DFT results

crystal; method; remark; result
SiOH* dissociation to OH* + Si* at the (321) surface of molybdenum; harmonic transition-state theory on r2SCAN+rVV10//rev-vdW-DF2; the same calculation in rev-vdW-DF2 missed its lab check on barriers; "log10(k1/s⁻¹), forward step, T = 200 °C 11.1; log10(k1/s⁻¹), forward step, T = 300 °C 11.4; log10(k1/s⁻¹), forward step, T = 400 °C 11.6; log₁₀(k_−1/s⁻¹), reverse step, per site with θ = 1 for each reacting adsorbate, T = 300 °C 2.2"
reaction RuCp2* → Ru(cyclo[CCHCHCHCH])(Cp)* + H* on Ru(0001); harmonic transition-state theory on RPBE//rev-vdW-DF2; the reactant is unbound in this method, so this means little; "log10(k1/s⁻¹), forward step, T = 200 °C 11.5; log10(k1/s⁻¹), forward step, T = 300 °C 11.7; log10(k1/s⁻¹), forward step, T = 400 °C 11.9"